formula  space group  functional  computed band gap Eg of the nonmetallic spin channel [eV]
Cu3V4O12  #8  r2SCAN+U  0.96
K3Rh2O6  R-3  DFT (r2SCAN)  2.70
NaCuPdF6  P42nm  DFT (r2SCAN)  2.05
Na3Tl3RuO8  #12  DFT (r2SCAN)  1.07
EuV(PO4)2  #12  r2SCAN+U  4.09
CaTiRuO6  P-3  DFT (r2SCAN)  1.85
Ac2MnN4  P21/m  DFT (r2SCAN)  2.03
Ag3Sb4F24  I-43d  DFT (r2SCAN)  3.36
Sr3MnN3  #176  DFT (r2SCAN)  1.14
La2MnN3  P1  DFT (r2SCAN)  0.43
Ti2Co3Ga  #164  DFT (r2SCAN)  0.70
Ba2YHfO6  #225  DFT (r2SCAN)  5.19
AgCuF3  #127  DFT (r2SCAN)  1.85
Li4Pu3ZrSe8  R-3m  DFT (r2SCAN)  2.24
Ba3YSn2O9  #164  DFT (r2SCAN)  3.72
BiCrO4  #13  r2SCAN+U+rVV10  1.93